DFT results

r2SCAN molecular dynamics predicts that the recoil ejection of H2S from the surface of zinc-blende ZnS(110), with one H2S for each top Zn, a third of them split into SH and H (kick along the outward normal to the group H2S as a whole, which has 1 S-Zn bond to the surface and whose S lies 0.76 Å below the highest atom, 1.22 nm² cell at 0 K, one trajectory after a recoil of 0.8605 eV) has a magnetisation integrated within the H2S group's atomic spheres at t = 24.99 fs of 0.00 μB, a magnetisation integrated within the H2S group's atomic spheres at t = 53.59 fs of 0.00 μB, a magnetisation integrated within the H2S group's atomic spheres at t = 90.99 fs of 0.00 μB, a magnetisation integrated within the H2S group's atomic spheres at t = 137.19 fs of 0.00 μB and a magnetisation integrated within the H2S group's atomic spheres at t = 194.39 fs of 0.00 μB.